Calculated properties

Q: What does harmonic transition-state theory on optB88-vdW//rev-vdW-DF2 give for the reaction Pt(Cp)* → Pt* + (Cp)* on Pt(111) (remark: the same calculation in rev-vdW-DF2 missed its lab check on barriers)?
A: The decadic logarithm of the forward rate coefficient in s⁻¹ at 200 °C is 5.3, the decadic logarithm of the forward rate coefficient in s⁻¹ at 300 °C is 6.3, the decadic logarithm of the forward rate coefficient in s⁻¹ at 400 °C is 7.0 and the log10(k_rev/s⁻¹) at 300 °C, per site at unit coverages is 8.9.

Q: What does PBEsol on r2SCAN geometries give for Ru_{Ni} in trinickel silicide [Pm3̄m, cubic] (remark: not checked against measurements)?
A: The dissolution energy of Ru with elemental bulk Ru and Ni as reference states is 0.99 eV.

Task: estimate the PBEsol on HSE06 geometries result for Ni on Zr's site in monoclinic ZrO2 [P21/c] (charge -1, spin 1/2, about C1 symmetry, nucleus: O with 2 Zr at 2.01 to 2.09 Å and 1 Ni at 2.18 Å, 2.18 Å from the atom with the most spin).
Answer: isotropic hyperfine interaction with the oxygen-17 nucleus -53.9 MHz, axial component of the ¹⁷O hyperfine tensor, (A∥ − A_iso)/2 -15.5 MHz, nuclear quadrupole coupling constant of ¹⁷O -2.81 MHz and Voronoi spin population of the atom 0.101 electrons

Q: What does ωB97M-V/SMD//B3LYP-D4 with 12 explicit outer waters and a learned potential's vibrations give for the aqueous conversion of [TiO(C2H4O2)2(H2O)3]²⁺ (octahedral, singlet, ligand bound by 2 carboxyl O, protonated at carboxyl O ×2) to [TiO(C2H4O2)2(H2O)4]²⁺ (pentagonal bipyramidal, singlet, ligand bound by 2 carboxyl O, protonated at carboxyl O ×2) (balanced by liquid water; ligand, in any protonation state: acetate) (remark: not checked against measurements; unsure by about 10 kJ/mol)?
A: The ΔG°(25 °C) is 24.0 kJ/mol.

Q: What does PBEsol on HSE06 geometries give for the Ge_{La}-Ge_{La} associate in hexagonal lanthanum sesquioxide [P3̄m1, trigonal] (charge -1, spin 1/2, about C1 symmetry, nucleus: Ge with 3 O at 1.93 to 1.97 Å, part of the defect, 4.18 Å from the atom with the most spin) (remark: this charge is never the stable one; the isotropic part lacks core polarization)?
A: The isotropic component of the germanium-73 hyperfine tensor is -1.00 MHz and the anisotropic ⁷³Ge hyperfine coupling constant b (A∥ = a + 2b) is -0.04 MHz.

Task: estimate the hybrid DFT (HSE06) result for an O vacancy with added F near the Al₂O₃/Ge(001) interface (0.4 Å deep in a-Al₂O₃ from interface 1 (top (001) surface of Ge)) (remark: one site in one model; a metastable level; includes a wider rearrangement of the stack; this method missed its lab check).
Answer: trap energy ET − EV for the +1/0 transition, referenced to the Ge valence band 0.46 eV

Task: estimate the PBEsol ΔSCF on r2SCAN+rVV10 geometries result for a surface N atom (bonded to H and 3 Ti, and to Ga of the adsorbate; 0.2 Å above the adsorbate-free surface's top heavy atom) beside the adsorbed product of the step N-H* + GaMe3 → N-GaMe2* + CH4 on TiN(111), with a full layer of NH in the places of the next N (coverage 1.08 per nm²) (remark: its lab check passed, but had no case like this; an idealized termination; the product may have lower forms).
Answer: N 1s binding energy (referenced to the Fermi level, calibrated to one measured line) 397.22 eV and N 1s binding energy shift relative to the substrate peak -0.21 eV

Task: estimate the DFT-PBEsol result for F diffusion in Rh (bulk) (remark: the same calculation in r2SCAN missed its lab check).
Answer: migration barrier of the F_Rh–V_Rh complex 2.00 eV and migration barrier of interstitial F 0.84 eV